DFT results

## α-Al2O3, interstitial O next to an Y atom occupying an Al lattice site, +1 charge state, S = 1/2, symmetry close to C1
PBEsol on HSE06 geometries results
net spin on all the Al atoms: 0.01 electrons
net spin on all the O atoms: 0.99 electrons
net spin on all the Y atoms: 0.00 electrons